Simulation summary

With MACE-MPA-0 (machine-learned potential), we obtain for CdPtAu6 (I4/mmm) a lowest zone-center optical phonon frequency (negative if imaginary) of 50.33 cm⁻¹.